First-principles data

Calculations on the elementary step CH₂CHCH₂O* + O* → CH₂CHCHO* + OH* on Ru(0001) with RPBE//rev-vdW-DF2 yield an activation barrier with respect to the separately adsorbed reactants of 1.66 eV.
With RPBE//rev-vdW-DF2, we obtain for the reaction Mo(CH2CHCH2)Cp(CO)2* + H* → Mo(CH2CHCH2)(CO)2* + CpH* on Mo(110) (remark: only an estimate, as no saddle converged) an activation barrier with respect to the separately adsorbed reactants of 2.87 eV.
With optB88-vdW//rev-vdW-DF2, we obtain for the reaction AlH(CH3)2* + TaF5* → AlH(CH3)2F* + TaF4* on Al-terminated Al3Ta(110) (remark: the same calculation in rev-vdW-DF2 missed its lab check) an activation barrier with respect to the separately adsorbed reactants of 0.56 eV.
With optB88-vdW//rev-vdW-DF2, we obtain for the dehydrogenation of NH₃* to NH₂* by adsorbed N,N'-dimethylacetamidinate to form the adsorbed amidine on Ir(111) (HMe-amd: N,N'-dimethylacetamidine, Me-amd: N,N'-dimethylacetamidinate) (remark: the same calculation in rev-vdW-DF2 missed its lab check) an activation barrier with respect to the separately adsorbed reactants of 0.93 eV.